Computed values

Q: What does r2SCAN+rVV10 give for Tl2CdCl8 (C2/m) (orbitals: Cd Cl Tl)?
A: The calculated band gap of a free layer is 2.71 eV.